reaction 3 MoO2Cl2(g) + 4 H2(g) → Mo(s) + 2 MoOCl3(g) + 4 H2O(g) | rev-vdW-DF2 (remark: this method missed its lab check, putting depositions too far uphill) | ΔE_elec of reaction 0.67 eV | reaction free energy ΔG(T = 200 °C, pi = 1 bar for each gas) 1.46 eV | reaction free energy ΔG(T = 300 °C, pi = 1 bar for each gas) 1.48 eV | reaction free energy ΔG(T = 400 °C, pi = 1 bar for each gas) 1.50 eV
reaction Ru(cymene)(tmm)(g) + 9 H2(g) + 3 NH3(g) → Ru(s) + 3 HCN(g) + 11 CH4(g), cymene: p-cymene, tmm: trimethylenemethane | optB88-vdW//rev-vdW-DF2 (remark: this method missed its lab check, putting depositions too far uphill) | ΔE_elec of reaction -5.02 eV | reaction free energy ΔG(T = 200 °C, pi = 1 bar for each gas) -5.79 eV | reaction free energy ΔG(T = 300 °C, pi = 1 bar for each gas) -6.12 eV | reaction free energy ΔG(T = 400 °C, pi = 1 bar for each gas) -6.42 eV